When Zr7RhInAl (P4/mmm) is calculated with r²SCAN, the E_f is -0.39 eV/atom. We ran r²SCAN on Sr7Pd5Pt12 (P-43m) and found that its E_f is -0.79 eV/atom. When Ta4Bi11AgO28 (No. 1) is calculated with HSE06, the E_f is -1.65 eV/atom. When TaWFeCoGeSi (Pmm2) is calculated with r²SCAN, the E_f is -0.28 eV/atom. We ran r²SCAN on Sn16In15SbO56 (No. 166) and found that its E_f is -1.74 eV/atom. We ran r²SCAN on Re2W3Ta2Sc2 (No. 139) and found that its E_f is -0.19 eV/atom. We ran r2SCAN+rVV10 on Cs2PbC14Bi6 (P1) and found that its E_f is -0.04 eV/atom. We ran r2SCAN+rVV10 on CuHgZnAlTe4 (Pc) and found that its E_f is -0.37 eV/atom.